Calculated properties

TiAlN2 [I4_1/amd], C at a vacancy trap on the Ti sublattice, C coordinated by 1 N, one Al_Ti antisite, host N relaxed off their lattice sites / r2SCAN / shortest C-N interatomic distance: 1.38 Å / d(C–V_N) with the vacancy at the nearest ideal N site: 0.70 Å / shortest C–V_Al distance: 4.3 Å